{"compound": "polar α-In2Se3-type monolayer Al2Se3 covered with a monolayer of SnSe2", "system": "1×1 on 1×1 unit cells, mismatch taken up by the polar layer, its dipole directed away from SnSe2, which is on the side with sixfold coordination", "method": "HSE06-D3(BJ) on r²SCAN+rVV10 geometries", "remark": "not checked against measurements", "vacuum-to-vacuum electrostatic potential step (top minus bottom) [V]": -1.939}